First-principles data

- wurtzite gallium nitride [P63mc, no. 186], hydrogen-calcium pair (H(i)–Ca(Ga)), charge +1, spin 1/2, about C1 symmetry, nucleus: Ga with 4 N at 1.91 to 1.98 Å, 1.98 Å from the atom with the most spin: DD-PBE0 on HSE06 geometries (remark: the isotropic part lacks core polarization) isotropic hyperfine parameter a(⁶⁹Ga) -83.1 MHz, ⁶⁹Ga anisotropic hyperfine parameter b (A∥ = a + 2b) 1.94 MHz